DFT results

## Ga6PSb5 (Pmm2)
GGA-PBEsol results
theoretical gap between the highest occupied and lowest unoccupied levels: 0.000 eV